| crystal | space group | case | experiment | functional | remark | result |
|---|---|---|---|---|---|---|
| InGaZnO4 | P2/m | oxygen divacancy (VO–VO), modeled as an ordered alloy | - | r²SCAN | v_O–v_O(+4) may not be converged | metastable trap level E_t − E_v (+3/+4) 1.11 eV |
| anhydrite (CaSO4) | Cmcm | Li on Ca's site | - | HSE06 | further charges may be stable | acceptor ionization energy (-1/0) 0.73 eV; trap depth E_c − E_t (-1/0) 7.37 eV |
| zincite (ZnO) | - | Ga substituting for Zn (GaZn) | ZnO (wurtzite, P63mc): defect level below the conduction band 0.06 eV (for Ga, donor), defect level below the conduction band 54.6 meV (for Ga, donor, Zn site, liquid-helium temperature) | DD-RSH-CAM | further charges may be stable | trap level E_t − E_v (0/+1) 3.89 eV; donor ionization energy (0/+1) 0.03 eV |
| Cu3In2GaSe6 (001) | C2 | terminated by Se over CuIn, from the bulk band edges | - | HSE06 | - | ionization potential 5.58 eV |
| Ca5Sn2As6 | Pbam | As-site vacancy (VAs), site multiplicity 4, Wyckoff letter h, frac. coords 0.07 0.39 0.5 | - | HSE06 | further charges may be stable | trap level E_t − E_v (0/+1) 0.80 eV; donor ionization energy (0/+1) 0.00 eV |
| ZnVO3 | P-1 | - | - | r²SCAN | - | nearest-neighbour V–O distance 1.72 Å; nearest-neighbour Zn–O distance 1.92 Å |
| FeSnF6 (101) | P-1 | terminated by F over 2 F, from the bulk band edges | - | r²SCAN+U | - | conduction band minimum below the vacuum level 5.06 eV |
| BaCu6Ge2S8 | Pbcm | Ge on Cu's site, site 8e at 0.44 0.59 0.55, in the growth that favours it most | - | r²SCAN with HSE06 band edges | - | formation energy for E_F in the middle of the band gap 1.30 eV |
| ZnAl4O7 (201) | C2/c | terminated by Al over O, Al and 2 O | - | r²SCAN | - | offset of occupied surface levels above the VB edge 0.13 eV; E_CBM − E_SS (lowest unoccupied surface state) 0.39 eV; directionally averaged tensile surface stress 2.3 N/m |
| α-quartz SiO2 | - | N-Na pair (N_{O}–Na_{i}) | - | r²SCAN | the host may rearrange around N_O–Na_i(-2); some electrons of N_O–Na_i(-2) may be the host's own | trap level E_t − E_v (-2/0) 6.63 eV |
| CaMgSe2 | R-3m | interstitial H, in the growth that favours it most | - | r²SCAN with HSE06 band edges | - | formation energy for E_F in the middle of the band gap 2.34 eV |
| Ba10Bi7Sb3O30 | P-1 | N substituting for O (NO), 2i site at (0.37, 0.57, 0.12), under the growth conditions most favorable for the defect | - | r²SCAN with HSE06 band edges | - | formation energy for E_F in the middle of the band gap 4.41 eV |